Compound; System; Method; Remark; ²⁹Si Fermi contact term [MHz]; Anisotropic ²⁹Si hyperfine constant b (A∥ = a + 2b) [MHz]
4H-CSi; substitutional beryllium on the silicon site next to substitutional vanadium on the silicon site, 4H polytype, charge 0, spin 1/2, on the hexagonal site of Si and the quasi-cubic site of Si, about C1 symmetry, nucleus: Si with 4 C at 1.86 to 1.90 Å, 1.86 Å from the atom with the most spin, the highest in isotropic coupling's size of 3 such; DD-PBE0 on HSE06 geometries; the isotropic part lacks core polarization; 24.5; -1.35